According to LDA, tetragonal CoIr5Nb2 [I4/mmm, #139] (remark: doubtful: it includes the strain energy of another functional's geometry) has an enthalpy of mixing ΔH_mix from the Pm-3m end members NbIr3 and NbCo3 of 19.14 meV atom⁻¹.